Computed values

At the DD-PBE0 + transition-state theory with r2SCAN prefactors level, an O vacancy in amorphous InGaZnO4 (168-atom sample no. 4) (remark: a learned potential made the glass; not checked against measurements) shows an E$_{a}$ of defect diffusion in charge state +2, 100–400 °C of 1.51 eV and a log10 of the diffusion pre-exponential factor D$_{0}$ in cm²/s, charge state +2, 100 to 400 °C of -1.2.